Calculated properties

Compound, System, Method, Result
fifth transition state in the aqueous oxidation of the Cd-Te bond of Cd(OH)(H2O)2-TeH (a cluster model of CdTe) by H2O2, "3 further explicit waters, etchant at 1 mol/L, multistep oxidation; at this point: H transfer", B3LYP-D4/C-PCM, Cd–Te_LG distance (LG: leaving group) 2.868 Å; abs(ν_imag) 850 1/cm
the second intermediate in the aqueous oxidation of the Cd-Te bond of Cd(OH)(H2O)2-TeH (a cluster model of CdTe) by H2O2, "3 further explicit waters, etchant at 1 mol/L, multistep oxidation; at this point: with the bond whole and no new group other than water on the metal after the oxidant has split", B3LYP-D4/C-PCM, Cd–Te_LG distance (LG: leaving group) 2.796 Å